OH-terminated amorphous SiO2 (4.1 OH nm⁻²), trimethoxy(phenyl)silane adsorbed, 1.45 nm² supercell by transition-state theory on ωB97M-V//r2SCAN+rVV10 (remark: not checked against measurements; one patch of a glass that a learned potential made; the slab has a lower form) → Arrhenius activation energy of molecular desorption at 250 °C 1.42 eV, common logarithm of k_des in s⁻¹ for the molecularly adsorbed species leaving intact at 150 °C 3.1, common logarithm of k_des in s⁻¹ for the molecularly adsorbed species leaving intact at 250 °C 6.3, common logarithm of k_des in s⁻¹ for the molecularly adsorbed species leaving intact at 350 °C 8.5, common logarithm of k_des in s⁻¹ for the molecularly adsorbed species leaving intact at 450 °C 10.1